elementary step Al(C₂H₅)I₂* → AlI₂* + C₂H₅* on the Al-terminated D0₂₃-ZrAl₃(110) slab; optB88-vdW//rev-vdW-DF2 (remark: the same calculation in rev-vdW-DF2 missed its lab check; the saddle has no imaginary mode on a rigid slab); activation barrier from the adsorbed reactant 0.25 eV; energy of the transition state relative to the gas-phase reactant -1.93 eV
reaction SiCl* → Cl* + Si* on Ni-terminated δ-Ni2Si(100) (axes b < a < c) precovered with 15.3 Si per nm², simulation cell of 1.05 nm² in the surface plane; rev-vdW-DF2 (remark: this method missed its lab check on clean surfaces' barriers; the surface itself rearranges; the barrier may be too high, as the path starts above the reactants' lowest state); activation barrier from the adsorbed reactant 0.83 eV
the reaction Ir(CO)* → Ir* + CO* on Ir(100); rev-vdW-DF2 (remark: this method missed its lab check); activation barrier from the adsorbed reactant 0.49 eV
the reaction Al(CH3)2Cl* → Al(CH3)2* + Cl* on Al-terminated RuAl(100) precovered with 2.5 acac per nm², 1.61 nm² cell, acac: acetylacetonate; r²SCAN+rVV10//rev-vdW-DF2 (remark: the same calculation in rev-vdW-DF2 missed its lab check on clean surfaces' barriers; the saddle has no imaginary mode on a rigid slab); activation barrier from the adsorbed reactant 0.94 eV
the reaction SiH2Cl2* → SiH2Cl* + Cl* on Si-terminated CoSi2(111) precovered with 5.4 Co per nm², 1.12 nm² cell; rev-vdW-DF2 (remark: this method missed its lab check on clean surfaces' barriers; an adsorbed state may be short-lived; it may split as it lands; the barrier may be far too high, as the path may not begin at the reactant's lowest pose; the program warned about an electronic state); activation barrier from the adsorbed reactant 1.84 eV
SiH₂I₂* → SiHI₂* + H* on Si-terminated NbSi₂(101̄2) with 13.7 Si/nm² preadsorbed, simulation cell of 1.53 nm² in the surface plane; RPBE//rev-vdW-DF2 (remark: the layer has a lower arrangement that the search missed; the reactant is unbound in this method, so this means little); activation barrier from the adsorbed reactant 0.62 eV
bond-breaking step CHCHCCC* → CHCHC* + C2* on η2-CuAl(001) (b < c < a) terminated in Al/Cu; optB88-vdW//rev-vdW-DF2 (remark: the same calculation in rev-vdW-DF2 missed its lab check; the surface itself rearranges); activation barrier from the adsorbed reactant 1.48 eV
WO₂Cl₂* dissociation into WOCl₂* and O* on the Si-terminated (112) surface of tetragonal WSi₂ with 8.0 preadsorbed Cl atoms per nm², simulation cell of 1.24 nm² in the surface plane; rev-vdW-DF2 (remark: this method missed its lab check on clean surfaces' barriers; the surface itself rearranges; the layer rearranges into a higher form than its reference, and a lower one may exist; an adsorbed state may be short-lived; the layer has a lower arrangement that the search missed; may include a further rebuilding of the surface); activation barrier from the adsorbed reactant 0.86 eV